Computed values

## wurtzite aluminium nitride, N vacancy adjacent to Al-site Ca, charge +1, spin 1/2, about Cs symmetry, nucleus: Al with 4 N at 1.85 to 1.91 Å, 2.94 Å from the atom with the most spin, mean of 2 alike
HSE06 results
quadrupole coupling constant C_Q(²⁷Al): -3.94 MHz
asymmetry of the EFG tensor: 0.63
N↑ − N↓ in the atom's Voronoi cell: 0.004 electrons
N_s↑ − N_s↓ in the atom's PAW sphere: 0.001 electrons
p contribution to the site's PAW-sphere spin magnetisation: 0.001 electrons
N_d↑ − N_d↓ in the atom's PAW sphere: 0.001 electrons

## alpha-aluminum(III) oxide (R3̄c, No. 167), Al-site Si adjacent to Al-site Mg, charge +1, spin 1/2, about C1 symmetry, nucleus: Al with 6 O at 1.83 to 2.05 Å, 2.05 Å from the atom with the most spin
HSE06 results
quadrupole coupling constant C_Q(²⁷Al): 3.47 MHz
asymmetry of the EFG tensor: 0.66
N↑ − N↓ in the atom's Voronoi cell: -0.005 electrons
N_s↑ − N_s↓ in the atom's PAW sphere: -0.001 electrons
p contribution to the site's PAW-sphere spin magnetisation: -0.002 electrons
N_d↑ − N_d↓ in the atom's PAW sphere: -0.001 electrons